AlOs (space group Pm$\bar{3}$m, no. 221), free-standing wire, 0.8 nm across and running along [110],, longitudinal transport at 300 K, one 16-atom Al$_8$Os$_8$ unit per period by PBEsol + non-self-consistent spin-orbit coupling on rescaled r²SCAN geometries (remark: not checked against measurements; partly reconstructed from the ideal cut; functionals differ widely on its moments; its moments gain little, and may vanish with more k-points; run without spin, though it may be magnetic) -> ballistic conductance (Fermi level shifted by -0.2 eV) 4.09 G₀, ballistic conductance (Fermi level shifted by -0.1 eV) 4.55 G₀, ballistic conductance (Fermi level shifted by +0.1 eV) 3.66 G₀, ballistic conductance (Fermi level shifted by +0.2 eV) 3.05 G₀
surface reaction CH(ad) → C(ad) + H(ad) on Ir(111) with coadsorbed nitrogen at 3.9 atoms/nm², periodic surface cell of 1.03 square nanometres by r²SCAN+rVV10//rev-vdW-DF2 (remark: not checked against measurements) -> reaction energy (each species adsorbed separately) 0.66 eV
reaction Ru(dmpd)2* → Ru(dmpd)* + dmpd* on Ru(0001) precovered with 3.8 NH per nm², 1.59 nm² cell, dmpd: 2,4-dimethylpentadienyl by harmonic transition-state theory on RPBE//rev-vdW-DF2 (remark: the path may rise further; only an estimate, as no saddle converged; may be too fast, as any rise to the separated fragments isn't counted; the reactant is unbound in this method, so this means little) -> log10 of the forward rate constant in s⁻¹ (200 °C) 5.0, log10 of the forward rate constant in s⁻¹ (300 °C) 6.2, log10 of the forward rate constant in s⁻¹ (400 °C) 7.1
Sc adatom on a free-standing h-BN monolayer with a 21.8° 5-7 grain boundary with N-N bonds by rev-vdW-DF2 on r²SCAN+rVV10 geometries (remark: the same calculation in r2SCAN+rVV10 missed its lab check) -> binding energy (at its deepest site, against the free atom, positive if bound) 3.63 eV, energy relative to an adatom on the pristine sheet (at its deepest site) -3.10 eV
wurtzite AlN (space group P6$_3$mc, no. 186), Li on the Al site, charge +1, spin 3/2, about C3v symmetry, nucleus: N with 4 Al at 1.87 to 1.94 Å, 3.13 Å from the atom with the most spin by r²SCAN on HSE06 geometries -> quadrupole coupling eQVzz/h of ¹⁴N 0.23 MHz, net spin on the atom (in its Voronoi cell) 0.028 electrons
rutile O$_2$Sn, v$_\text{Sn}$-mediated Zr$_\text{Sn}$ diffusion, path: the lowest for long-range travel, charge -4 by r2SCAN (remark: not checked against measurements) -> migration barrier 3.43 eV, migration volume (positive if pressure raises the barrier) -2.2 Å³, slope of the migration barrier with tensile biaxial strain in the (001) plane 18 meV/%, slope of the migration barrier with tensile strain under uniaxial stress along [100] (minimum over orientations) -95 meV/%, slope of the migration barrier with tensile strain under uniaxial stress along [100] (maximum over orientations) 102 meV/%
wurtzite GaN, complex formed by Mn on the Ga site and Si on the Ga site, most stable configuration of each charge state by DD-r²SCAN (remark: the pair may not be bound; its two charges lie on unlike sites or axes; not checked against measurements) -> transition level above valence band (+2/+1) 0.64 eV, pressure coefficient of the transition level's height above the valence band (+2/+1) 6 meV/GPa, pressure coefficient of the transition level's depth below the conduction band (+2/+1) 32 meV/GPa
heavily beryllium-doped 3C-SiC (F-43m, doping concentration 1.5×10²¹ cm⁻³, 3.12% Si-site substitution), periodic array of neutral dopants, at the undoped r2SCAN lattice, a competing form, site symmetry -43m by r2SCAN (remark: not checked against measurements) -> energy relative to the preferred form with site symmetry 3m 0.08 eV, mean nearest-neighbor distance of Be 1.914 Å, displacement of Be from the lattice site 0.00 Å, magnetic moment per dopant 1.02 μB
amorphous phase of In-Ga-Zn-O with 5:1:6 cation stoichiometry, O atom (of a hydroxyl; neighbours Zn at 2.01 Å (which has 4 O), Zn at 2.08 Å (4 O), Zn at 2.14 Å (5 O); H at 0.974 Å; 0.97 Å from the defect) at interstitial H (charge +1; as a hydroxyl; nearest metals Zn at 2.5 Å, Zn at 2.5 Å, Zn at 2.5 Å, Zn at 2.6 Å and Zn at 2.8 Å) by r2SCAN (remark: such values missed their lab check; a learned potential made the glass; includes a lasting rearrangement of the glass) -> quadrupole coupling C_Q of ¹⁷O -5.52 MHz, field-gradient asymmetry η 0.17
a-InZnO (In:Zn = 1:2), In atom (bonded to 5 O; 3.57 Å from the defect) at interstitial H (charge -1; as H on metal; nearest metals In at 1.9 Å, In at 2.0 Å, Zn at 2.8 Å, In at 2.9 Å and Zn at 3.1 Å) by r2SCAN (remark: such values missed their lab check, which had only other elements; a learned potential made the glass; usually not the lowest form at this charge) -> quadrupole coupling C_Q of ¹¹⁵In 180 MHz, field-gradient asymmetry η 0.52
Al(N(CH3)2) adsorbed on Al/Rh-terminated RhAl(110) precovered with 11.9 Al per nm², 1.01 nm² cell by rev-vdW-DF2 -> shortest bond from adsorbate Al to surface Al 2.67 Å, shortest bond from adsorbate N to surface Al 2.07 Å, Al-N bond length within the adsorbate 2.02 Å, C-N bond length within the adsorbate 1.48 Å
H$_2$ adsorbate on the IrAl(110) slab with mixed Al–Ir termination and a pre-existing Al adlayer of 3.9 atoms/nm², periodic surface cell of 1.02 square nanometres by RPBE//rev-vdW-DF2 (remark: the same calculation in rev-vdW-DF2 missed its lab check on clean surfaces) -> adsorption energy (negative if bound) 0.01 eV
single adatom of Mo at a step of type A (square microfacet) on Pd(111) by r²SCAN+rVV10 (remark: this method missed its lab check on metal adatoms; the adatom is metastable, as it's lower once it enters or rearranges the surface; functionals disagree on its spin; the slab's magnetism may be an artefact) -> adsorption energy at the step's foot, from the free atom (negative if bound) -4.936 eV
ClNa (space group Fm$\bar{3}$m, no. 225), under (110)[1$\bar{1}$0] shear, all other stress components relaxed by HSE06 on r²SCAN geometries (remark: the same calculation in r2SCAN missed its lab check; in r2SCAN an instability sets in before the peak) -> ideal shear strength (estimated at r2SCAN's peak strain) 2.46 GPa
ZrC (space group Fm-3m), Na on Zr's site, rich limits set by the pure elements or spontaneous vacancies, ignoring other compounds by RPBE on r²SCAN geometries (remark: not checked against measurements) -> solution energy (Zr-rich, Na from bulk Na) 5.97 eV, solution energy (C-rich, Na from bulk Na) 5.10 eV
amorphous InGaZnO$_4$ generated with a cooling rate of 3 K/ps, O atom (bonded to 1 In and 3 Zn; 3.44 Å from the defect) at interstitial H (charge +1; as a hydroxyl; nearest metals Ga at 2.3 Å, Ga at 2.6 Å, In at 2.8 Å, Zn at 2.9 Å and In at 3.0 Å) by r2SCAN (remark: such values missed their lab check; a learned potential made the glass; includes a lasting rearrangement of the glass) -> quadrupole coupling C_Q of ¹⁷O -2.24 MHz, field-gradient asymmetry η 0.56